Formula; Case; Theory; Result
gaseous Ru(EtCp)Et(CO)⁺; doublet, cation of: carbonyl(ethyl)(ethylcyclopentadienyl)ruthenium; ωB97X-D3(BJ); "Hirshfeld spin population on the ethyl ligand 0.08; Hirshfeld spin population on the carbonyl ligand 0.08"
gaseous RuCpEt(CO)2⁺; doublet, cation of: dicarbonyl(cyclopentadienyl)(ethyl)ruthenium; ωB97X-D3(BJ); "Hirshfeld spin population on the ethyl ligand 0.06; Hirshfeld spin population on each carbonyl ligand 0.08"